Simulation summary

Q: What does DFT (r2SCAN) give for V_O near the a-Al₂O₃/bixbyite-In₂O₃(001) interface (7.3 Å into the bixbyite In2O3 from interface 1) (remark: one site in one model; shallow levels aren't counted)?
A: The stable defect charge q over the entire band gap of bixbyite-type In₂O₃ is 2 e.